Computed values

Crystal	Space group	Functional	Theoretical band-gap energy [eV]
monoclinic Ac₄PoTe₅	P2₁/c	HSE06 hybrid DFT	0.91
tetragonal SrBeF₄	I4₁/amd	HSE06 hybrid DFT	9.86
tetragonal HgCd₃In₈Se₁₆	P4̄2m	DD-r2SCANH with spin-orbit coupling	1.95
tetragonal CaY₂ZnAl₂Hf₂O₁₂	I4̄2d	HSEsol	6.08
K3SbO	P3m1	G0W0 with spin-orbit coupling	1.78
La4V3SiO16	P1	r2SCAN+U	0.40
trigonal K₂Pb₂Si₂O₇	P3̄m1	HSE06 hybrid DFT	4.27
tetragonal Mg₃ZnTe₄	I4̄2m	HSE06 hybrid DFT	3.00
monoclinic KAlTeSe	C2/c	r2SCAN+rVV10	3.01
monoclinic ZnB₂O₄	Pc	HSE06 hybrid DFT	6.76
monoclinic Eu₄WO₇	P2₁	HSE06 hybrid DFT	0.94
monoclinic Gd₂GaAlO₆	P2₁/c	HSE06 hybrid DFT	6.82
orthorhombic BiIn₂O₂F₅	Pnma	HSE06 hybrid DFT	3.51
monoclinic InP₂O₂N₃	Cm	HSE06 hybrid DFT	5.10
rhombohedral CuZn₇Co₁₅ThS₃₂	R3m	HSE06 hybrid DFT	1.49
Mg29Hf6BiN4	P2/m	r2SCAN meta-GGA	0.00